Computed values

Formula & Case & Method & Result \\
\hline
an isolated pair of neutral Ni and Ga atoms & lowest electronic state found, spin-unrestricted & scalar-relativistic r2SCAN & N↑ − N↓ at 0.6 Å separation 1; N↑ − N↓ at 0.7 Å separation 3; N↑ − N↓ at 0.8 Å separation 3; N↑ − N↓ at 0.9 Å separation 3; N↑ − N↓ at 1 Å separation 3; N↑ − N↓ at 1.2 Å separation 1 \\
pair of neutral Ne and Cs atoms in vacuum & lowest unrestricted SCF solution located & scalar-relativistic r2SCAN & N↑ − N↓ at 1.3 Å separation 1; N↑ − N↓ at 1.4 Å separation 1; N↑ − N↓ at 1.5 Å separation 1; N↑ − N↓ at 1.6 Å separation 1; N↑ − N↓ at 1.8 Å separation 1; N↑ − N↓ at 2 Å separation 1 \\